DFT results

[HSE12s] strontium titanium niobium oxide SrTiNb2O8 (#12): softest optical mode frequency at q = 0 (negative if unstable) = 73.13 cm⁻¹